First-principles data

Sr2ZnAl7 intermetallic (P-4m2, #115) was studied in DFT (r2SCAN), where its rigidity modulus equals 36 GPa and its Young's modulus (Y) equals 91 GPa.
the zirconium titanium nitride ZrTi3N (Pm-3m, #221) was studied in DFT (r2SCAN), where its rigidity modulus equals 68 GPa and its Young's modulus (Y) equals 179 GPa.
Experimentally, KCl (Fm-3m) has a shear modulus of 10.5 GPa (isotropic-solid value) and a Young's modulus of 23 GPa (polycrystal, 298 K). Within r²SCAN+rVV10, the potassium chloride KCl is found to have a rigidity modulus of 11 GPa and a Young's modulus (Y) of 28 GPa.
Within DFT (r2SCAN), Ta3Si2 (P4/mbm) is found to have a rigidity modulus of 130 GPa and a Young's modulus (Y) of 327 GPa.
Within r²SCAN+rVV10, Cs2Sb3Te6 (C2/m, #12) is found to have a rigidity modulus of 11 GPa and a Young's modulus (Y) of 29 GPa.
Within DFT (r2SCAN), the magnesium zinc telluride Mg2ZnTe3 (Cmc2_1, #36) is found to have a rigidity modulus of 16 GPa and a Young's modulus (Y) of 42 GPa.
GeSe3Si (C2/m, #12) was studied in r²SCAN+D4, where its rigidity modulus equals 16 GPa and its Young's modulus (Y) equals 38 GPa.
the yttrium telluride Y2Te (I4/mmm, #139) was studied in r²SCAN+rVV10, where its rigidity modulus equals 36 GPa and its Young's modulus (Y) equals 92 GPa.
the cobalt zinc nitride Co3ZnN (Pm-3m, #221) was studied in DFT (r2SCAN), where its rigidity modulus equals 110 GPa and its Young's modulus (Y) equals 282 GPa.
F6ORa4 (P4_2/nmc, #137) was studied in DFT (r2SCAN), where its rigidity modulus equals 18 GPa and its Young's modulus (Y) equals 47 GPa.
the barium bismuth oxide BaBi2O4 (C2/m, #12) was studied in DFT (r2SCAN), where its rigidity modulus equals 12 GPa and its Young's modulus (Y) equals 30 GPa.
Within DFT (r2SCAN), Zr5ZnSn3 intermetallic (P6_3/mcm, #193) is found to have a rigidity modulus of 74 GPa and a Young's modulus (Y) of 183 GPa.
CrB-type AlHf was studied in DFT (r2SCAN), where its rigidity modulus equals 81 GPa and its Young's modulus (Y) equals 201 GPa.
Within DFT (r2SCAN), the titanium germanide Ti3Ge (I-4, #82) is found to have a rigidity modulus of 64 GPa and a Young's modulus (Y) of 165 GPa.
the lithium yttrium silicide LiY2Si2 (P4/mbm, #127) was studied in DFT (r2SCAN), where its rigidity modulus equals 48 GPa and its Young's modulus (Y) equals 117 GPa.
Within DFT (r2SCAN), B2Ba2CaO6 (C2/m, #12) is found to have a rigidity modulus of 38 GPa and a Young's modulus (Y) of 99 GPa.
Mn4FeGe (Cmmm) was studied in DFT (r2SCAN), where its rigidity modulus equals 59 GPa and its Young's modulus (Y) equals 148 GPa.
AlTa2O6 (P42/mnm) was studied in DFT (r2SCAN), where its rigidity modulus equals 131 GPa and its Young's modulus (Y) equals 336 GPa.
Within r²SCAN+rVV10, Pr3Mg7In4 intermetallic (C2/m, #12) is found to have a rigidity modulus of 32 GPa and a Young's modulus (Y) of 79 GPa.
Measurements on Ta (Im-3m) find a Young's modulus of 186.33 GPa (293 K). Measurements on Ta (bcc (A2), Im-3m) find a shear modulus of 69 GPa. Within DFT (r2SCAN), Ta (R-3m, #166) is found to have a rigidity modulus of 40 GPa and a Young's modulus (Y) of 113 GPa.
ordered Mg0.5Hg0.5SiP2 (I-4, #82) was studied in r²SCAN+rVV10, where its rigidity modulus equals 41 GPa and its Young's modulus (Y) equals 105 GPa.
CsSnSe3 (P-1) was studied in r²SCAN+rVV10, where its rigidity modulus equals 8 GPa and its Young's modulus (Y) equals 21 GPa.
Within DFT (r2SCAN), As2SSc3 (Immm, #71) is found to have a rigidity modulus of 67 GPa and a Young's modulus (Y) of 162 GPa.
Within DFT (r2SCAN), ZrTi2Bi intermetallic (Cmcm, #63) is found to have a rigidity modulus of 35 GPa and a Young's modulus (Y) of 94 GPa.
Within DFT (r2SCAN), the calcium lanthanum silicide CaLa3Si8 (P-4m2, #115) is found to have a rigidity modulus of 44 GPa and a Young's modulus (Y) of 110 GPa.
Within DFT (r2SCAN), the barium niobium oxide BaNb4O6 (P4/mmm, #123) is found to have a rigidity modulus of 121 GPa and a Young's modulus (Y) of 303 GPa.
the mercury phosphide HgP2 (P6_3/mmc, #194) was studied in r²SCAN+rVV10, where its rigidity modulus equals 19 GPa and its Young's modulus (Y) equals 47 GPa.
the lithium praseodymium osmium oxide LiPr2OsO6 (P2_1/c, #14) was studied in DFT (r2SCAN), where its rigidity modulus equals 58 GPa and its Young's modulus (Y) equals 150 GPa.
the lead indium sulfide PbIn2S4 (Pnma, #62) was studied in r²SCAN+rVV10, where its rigidity modulus equals 29 GPa and its Young's modulus (Y) equals 77 GPa.
Within r²SCAN+rVV10, Hf2PSe2 (R-3m, #166) is found to have a rigidity modulus of 33 GPa and a Young's modulus (Y) of 82 GPa.
Within r²SCAN+rVV10, ErHSe (P-6m2) is found to have a rigidity modulus of 75 GPa and a Young's modulus (Y) of 179 GPa.
the yttrium germanide Y2Ge (P-62m, #189) was studied in r²SCAN+rVV10, where its rigidity modulus equals 45 GPa and its Young's modulus (Y) equals 111 GPa.